DFT results

| Compound | Symmetry | Case | Method | Result |
|---|---|---|---|---|
| orthorhombic CoPd5 | Cmmm | (1 0 0) face, 5.7 Å thick film | DFT (PBEsol) | average nearest-neighbor distance 2.617 Å; extent of the slab's atomic coordinates along the surface normal 3.906 Å; minimum atomic pair distance r_min 2.551 Å |
| orthorhombic Cu3SbTe4 | Pmn21 | (1 1 0) face, 11.1 Å thick film | DFT (r2SCAN) | average nearest-neighbor distance 2.554 Å; extent of the slab's atomic coordinates along the surface normal 10.49 Å; minimum atomic pair distance r_min 2.458 Å |
| CsTiSeS2 | P-1 | (100) surface, 16.1 Å film | hybrid DFT (HSE06) | average nearest-neighbor distance 2.532 Å; extent of the slab's atomic coordinates along the surface normal 14.44 Å; minimum atomic pair distance r_min 2.145 Å |
| tetragonal BaMgAu2Zn | I-4m2 | (1 0 0) face, 4.3 Å thick film | DFT (r2SCAN) | average nearest-neighbor distance 2.732 Å; extent of the slab's atomic coordinates along the surface normal 2.989 Å; minimum atomic pair distance r_min 2.572 Å |
| monoclinic ScBr2I | C2/m | 2D sheet, 2L | HSE06+D3 | average nearest-neighbor distance 2.709 Å; thickness between the outermost atoms 10.12 Å; average layer-to-layer distance 6.721 Å |
| monoclinic YIrO4 | P21/c | (0 0 1) face, 3.6 Å thick film | DFT (r2SCAN) | average nearest-neighbor distance 1.920 Å; extent of the slab's atomic coordinates along the surface normal 3.100 Å; minimum atomic pair distance r_min 1.821 Å |
| rhombohedral Sr2AuAl | R3m | (11-20) face, 6.7 Å thick film | DFT (r2SCAN) | average nearest-neighbor distance 2.880 Å; extent of the slab's atomic coordinates along the surface normal 4.600 Å; minimum atomic pair distance r_min 2.511 Å |
| monoclinic WMoSe2Te2 | Cm | 2D sheet, 1 layer thick | HSE06+D3 | average nearest-neighbor distance 2.575 Å; thickness between the outermost atoms 3.641 Å; unit cell dimension a 3.376 Å; length of lattice vector b 5.848 Å |
| monoclinic La3Ni7Cu2 | C2/m | (1 0 0) face, 4.1 Å thick film | DFT (r2SCAN) | average nearest-neighbor distance 2.493 Å; extent of the slab's atomic coordinates along the surface normal 3.082 Å; minimum atomic pair distance r_min 2.333 Å |
| Pd6Zn2B | - | (111)-oriented film, film thickness ~9 Å, plane indexed on the ordered lattice, Pt replacing the outermost Pd atoms | DFT (PBEsol) | average nearest-neighbor distance 2.205 Å; thickness between the outermost atoms 6.934 Å; minimum distance d_min from a substitution site to any atom in the rest of the slab 2.036 Å |
| hexagonal Ba2Ag2AsSb | P-6m2 | (11-20) face, 4.7 Å thick film | DFT (r2SCAN) | average nearest-neighbor distance 2.835 Å; extent of the slab's atomic coordinates along the surface normal 2.690 Å; minimum atomic pair distance r_min 2.551 Å |
| orthorhombic Y3GaSi3 | Imm2 | (0 1 0) face, 10.4 Å thick film | DFT (r2SCAN) | average nearest-neighbor distance 2.642 Å; extent of the slab's atomic coordinates along the surface normal 8.635 Å; minimum atomic pair distance r_min 2.357 Å |